DFT results

At the MACE-MPA-0 (machine-learned potential) level, orthorhombic ordered InP0.25As0.5Sb0.25 (space group Pmm2) shows a formation enthalpy of -0.2 eV/atom.
At the SevenNet-l3i5 (machine-learned potential) level, cubic V4Fe4BiAs3 (space group P-43m) shows a formation enthalpy of -0.2 eV/atom.
According to PBEsol, hexagonal ordered Ta0.5Nb0.5N (space group P-6) has a formation enthalpy of -1.4 eV/atom.
According to LAK, In2AlPAs2 (space group Cm) (remark: doubtful: it includes the strain energy of another functional's geometry) has a formation enthalpy of -0.5 eV/atom.
According to r²SCAN, monoclinic TiNbVTaO8 (space group Pm) has a formation enthalpy of -3.0 eV/atom.
At the PBEsol level, trigonal Ga6P5N (space group P31m) shows a formation enthalpy of -0.4 eV/atom.
At the SevenNet-0 (machine-learned potential) level, triclinic Na4TiO4 (space group P-1) shows a formation enthalpy of -2.2 eV/atom.
At the MACE-MPA-0 (machine-learned potential) level, GeCO4 (space group P1) shows a formation enthalpy of -1.4 eV/atom.